an extra Ar atom in amorphous MoN, in one cell, at the most stable site, with nearby atoms N 2.65, N 2.68, N 2.74, Mo 2.77, Mo 2.84, Mo 2.85, N 2.94, Mo 2.97, N 3.00, Mo 3.23, Mo 3.25, Mo 3.32, Mo 3.33, Mo 3.43, Mo 3.46 Å away
functional: DFT (r2SCAN)
remark: a most stable site has a host atom moved to another place, and a lower one may have been missed; a learned potential made the glass
QTAIM charge on Ar: -0.11 e
Ar partial volume (approx.): 22.8 Å3
change in the cell's magnetic moment on adding Ar: 0.51 μ_B
greatest distance moved by a host atom (one of the nitrogen atoms): 1.86 Å